Computed values

Task: estimate the r2SCAN meta-GGA result for Ir₁₀B (iridium boride) (P3m1, No. 156).
Answer: magnetic moment 0.00 μB per atom

Q: What does r2SCAN+U give for TlMnO₄ (thallium manganese oxide) (Pnma, No. 62)?
A: The cell volume per atom is 15.6 Å3/atom.

Q: What does HSE06 hybrid DFT give for K₂PtAs₂ (potassium platinum arsenide) (Pnma, No. 62)?
A: The computed band-gap energy is 1.88 eV.

Task: estimate the r2SCAN meta-GGA result for LiBiO2 (P1).
Answer: magnetic moment 0.00 μB per atom